| Formula | Symmetry | Case | Theory | Remark | Result |
|---|---|---|---|---|---|
| Rh | Fm-3m | randomly placed interstitial C atoms, 12.0 per 100 lattice sites | PBEsol | - | root mean square deviation (RMSD) of atomic positions from the lattice sites 0.10 Å; largest principal strain against the perfect crystal at equal volume (in any cell, uncertain by up to 2 points) 0.2 %; mean number of rhodium neighbours around an interstitial 6 |
| RhSi | P2$_1$3, no. 198 | site-exchange disorder, long-range order parameter S = 0.75, with 1 fully ordered and 0 fully disordered | PBEsol | the lattice partly rebuilt itself on relaxing; not fully relaxed | root mean square deviation (RMSD) of atomic positions from the lattice sites 0.60 Å; largest principal strain against the perfect crystal at equal volume (in any cell, uncertain by up to 2 points) 2.5 % |
| ZrSi$_2$ | Cmcm, no. 63 | oxygen atoms inserted at random interstitial positions, concentration of 11.8 per 100 host sites | PBEsol | - | root mean square deviation (RMSD) of atomic positions from the lattice sites 0.22 Å; largest principal strain against the perfect crystal at equal volume (in any cell, uncertain by up to 2 points) 2.3 %; mean number of silicon neighbours around an interstitial 1.9; mean number of zirconium neighbours around an interstitial 1.9 |
| MoSi$_2$ | I4/mmm, no. 139 | randomly distributed substitutional B on Si sites, 12.2 defects per 100 lattice sites, i.e. 18% of the Si sublattice | PBEsol | - | root mean square deviation (RMSD) of atomic positions from the lattice sites 0.11 Å; largest principal strain against the perfect crystal at equal volume (in any cell, uncertain by up to 2 points) 1.4 % |
| HfN | Fm$\bar{3}$m, no. 225 | randomly distributed substitutional B on N sites, 12.0 defects per 100 lattice sites, i.e. 24% of the N sublattice | PBEsol | - | root mean square deviation (RMSD) of atomic positions from the lattice sites 0.04 Å; largest principal strain against the perfect crystal at equal volume (in any cell, uncertain by up to 2 points) 0.1 % |
| W | Im$\bar{3}$m, no. 229 | nitrogen atoms inserted at random interstitial positions, concentration of 6.0 per 100 host sites | PBEsol | - | root mean square deviation (RMSD) of atomic positions from the lattice sites 0.14 Å; largest principal strain against the perfect crystal at equal volume (in any cell, uncertain by up to 2 points) 1.1 %; mean number of tungsten neighbours around an interstitial 5.9 |
| Ta$_2$N | P$\bar{3}$m1, no. 164 | randomly distributed substitutional O on N sites, 3.0 defects per 100 lattice sites, i.e. 9% of the N sublattice | PBEsol | - | root mean square deviation (RMSD) of atomic positions from the lattice sites 0.04 Å; largest principal strain against the perfect crystal at equal volume (in any cell, uncertain by up to 2 points) 0.8 % |
| Al | Fm-3m | randomly placed P atoms on Al sites, 2.9 per 100 lattice sites | PBEsol | - | root mean square deviation (RMSD) of atomic positions from the lattice sites 0.06 Å; largest principal strain against the perfect crystal at equal volume (in any cell, uncertain by up to 2 points) 1.5 % |
| Co | P6$_3$/mmc, no. 194 | oxygen atoms inserted at random interstitial positions, concentration of 6.2 per 100 lattice sites, magnetic moments initialized parallel | PBEsol | - | root mean square deviation (RMSD) of atomic positions from the lattice sites 0.12 Å; largest principal strain against the perfect crystal at equal volume (in any cell, uncertain by up to 2 points) 0.6 %; mean number of cobalt neighbours around an interstitial 6 |
| WC | P$\bar{6}$m2, no. 187 | randomly distributed substitutional Si on W sites, 2.9 defects per 100 lattice sites, i.e. 6% of the W sublattice | PBEsol | - | root mean square deviation (RMSD) of atomic positions from the lattice sites 0.03 Å; largest principal strain against the perfect crystal at equal volume (in any cell, uncertain by up to 2 points) 0.1 % |
| LiAl | Fd-3m | antisite disorder, long-range order parameter 0.75, where 1 is ordered and 0 random | PBEsol | - | root mean square deviation (RMSD) of atomic positions from the lattice sites 0.11 Å; largest principal strain against the perfect crystal at equal volume (in any cell, uncertain by up to 2 points) 0.5 % |
| YAl | Cmcm, no. 63 | randomly distributed substitutional Y on Al sites, 6.2 defects per 100 lattice sites, i.e. 12% of the Al sublattice | PBEsol | even the perfect host changes shape in PBEsol, so it may not keep this structure; a cell changed shape, which a film might not allow | root mean square deviation (RMSD) of atomic positions from the lattice sites 0.29 Å; largest principal strain against the perfect crystal at equal volume (in any cell, uncertain by up to 2 points) 13.1 % |